Computed values

cubic CuI (space group F-43m, No. 216), tellurium substitutional on iodine by r²SCAN+rVV10, against HSE06's band edges -> dopant acceptor level above the valence-band top 0.31 eV, defect's deepest level, from the nearer band edge 0.31 eV